Simulation summary

Formula & Case & Functional & Remark & Result \\
\hline
gaseous SiCl2I & name: dichloroiodosilyl radical & binary-encounter-Bethe (BEB) theory on Hartree-Fock orbitals with an ωB97M-V threshold & this method missed its lab check & maximum total EI cross section 13.9 Å² \\
Si dangling bond back-bonded to three Si atoms near the SiO2/Si(001) interface (model 3) & 0.8 Å into the Si from interface 2, total charge 0, reaction: Si• + NH3 → Si-NH2 + H & r2SCAN + harmonic transition-state theory & one path at one site in one model; the bonds that change differ from those named; the released atom ends up bonded, not free; the products have a lower arrangement; only H's modes are counted; no tunnelling; not checked against measurements & hydrogen-to-deuterium isotope effect on the backward reaction rate at 125 °C 2.2; hydrogen-to-deuterium isotope effect on the backward reaction rate at 400 °C 1.7 \\
amorphous In-Ga-Zn oxide (In:Ga:Zn = 2:3:1) & Ga atom (neighbours O at 1.85, 1.92, 1.94 and 2.00 Å; H at 1.70 Å; nearest metal Ga at 2.90 Å; 1.7 Å from the defect) at interstitial H (charge -1; as H on metal; nearest metals Ga at 1.7 Å, Zn at 1.8 Å, Ga at 2.7 Å, Ga at 3.1 Å and In at 3.2 Å) & r2SCAN ΔSCF & not checked against measurements; a learned potential made the glass; usually not the lowest form at this charge; without the cell's charged background, about 0.2 eV higher per unit of positive charge & Ga 2p chemical shift in binding energy, referenced to the average of all Ga sites in the defect-free film -0.13 eV \\
amorphous SiO2 bearing 2.1 trimethylsiloxy (OSiMe3) groups and 2.1 OH per nm² & surface C atom (bonded to 3 H, and to C of the adsorbate; 1.7 Å above the adsorbate-free surface's top heavy atom) beside reacted butanal (turned into C5H11O (with CH3 from the slab, on Si)), coverage 0.69 × 10¹⁴ cm⁻² & r2SCAN ΔSCF on r2SCAN+rVV10 geometries & its lab check passed, but had no case like this; one small patch, and a learned potential made the glass; the surface is metastable, as it has a lower form; other products may be lower & C 1s binding energy (referenced to the vacuum level of the adsorbate-free surface, calibrated to one measured line) 289.63 eV \\
interstitial H in amorphous In-Sn-Zn oxide (In:Sn:Zn = 1:1:1) & 150-atom sample no. 5, Fermi level at the conduction band minimum, against ½H2 & DD-PBE0 & a learned potential made the glass; not checked against measurements & site-minimum formation energy, charge +1 -1.18 eV; lowest formation energy over sites at charge -1, considering only hydride configurations at -1 0.25 eV \\
the reaction Ir(MeCp)(chd)* + O* → Ir(chd)* + cyclo[C(CH3)(O)CHCHCHCH]* on Ir(111) precovered with 7.4 O per nm² & 1.61 nm² cell, chd: 1,3-cyclohexadiene & harmonic transition-state theory on r2SCAN+rVV10//rev-vdW-DF2 & the same calculation in rev-vdW-DF2 missed its lab check on clean surfaces' barriers; an adsorbed state may be short-lived; the path may rise further; only an estimate, as no saddle converged; may be too fast, as any rise to the separated fragments isn't counted & log10 of the forward rate coefficient in s⁻¹ per surface site at 200 °C, for unit coverages of the reactants -10.1; log10 of the forward rate coefficient in s⁻¹ per surface site at 300 °C, for unit coverages of the reactants -5.9; log10 of the forward rate coefficient in s⁻¹ per surface site at 400 °C, for unit coverages of the reactants -2.9 \\
fluorinated monoclinic HfO2(001) carrying 7.6 μ-F per nm², after 3.8 HF per nm² have adsorbed & 1.05 nm² surface cell & RPBE//r2SCAN+rVV10 & the starting surface has a lower form & shift of the vacuum level from the unmodified surface, relative to the potential deep in the slab 0.21 eV \\
2H-WSe2 & P_Se center, net spin moment: 1 μB for charge 0, 0 μB for charge -1 & DD-r2SCAN & depends on the cell's size & ΔQ (0/-1) 0.84 amu^½ Å; largest atom displacement on changing charge state, 0/-1 0.04 Å \\
bare AlN (10-10) substrate & C atom (bonded to 3 H and N; one of 8 alike) of intact adsorbed Hf(NMe2)4, coverage 0.59 × 10¹⁴ cm⁻² & r2SCAN ΔSCF on r2SCAN+rVV10 geometries & its lab check passed, but had no case like this; partly dissociated, with a bond stretched by over 18% & C 1s binding energy (referenced to the vacuum level of the adsorbate-free surface, calibrated to one measured line) 291.04 eV \\
non-crystalline Ga-Zn oxide of metal composition Ga:Zn = 2:1 & Ga atom (bonded to 5 O; 3.60 Å from the defect) at an O vacancy holding one H (charge +1; as H on metal; the missing O was bonded to 2 Ga and 1 Zn; nearest metals Ga at 1.7 Å, Zn at 1.8 Å, Ga at 3.0 Å, Zn at 3.3 Å and Ga at 3.5 Å) & LAK on r2SCAN geometries & such values missed their lab check; a learned potential made the glass; the sign means little, as η is near 1 & NQCC C_Q for Ga-71 -11.4 MHz \\
cubic BN & Ni_B center, charge 0, spin 3/2, about Td symmetry, nucleus: B with 4 N at 1.56 Å, 3.61 Å from the atom with the most spin, mean of 6 alike & HSE06 & in a test radical the isotropic part was over 25% off the all-electron value & isotropic component of the boron-11 hyperfine interaction -0.14 MHz; axial part b of the boron-11 hyperfine tensor (where A∥ = a + 2b) 0.48 MHz \\
oxygen-deficient antipolar Pbca ZrO2 with cation fractions of 6.25% Al and 3.12% Si compensated by vacancies at 1.56% of the oxygen positions & zero stress, one Zr29Al2SiO63 special quasirandom structure (SQS) & LDA & not checked against measurements & smallest of the three pseudocubic lattice parameters 4.982 Å; intermediate edge length of the pseudocubic cell 5.017 Å; longest edge of the pseudocubic cell 5.150 Å \\